Computed values

When Mg₄Pt₂As [P4/mmm, no. 123] (non-spin-polarized) is calculated with r2SCAN, the volume is 18 Å³ per atom.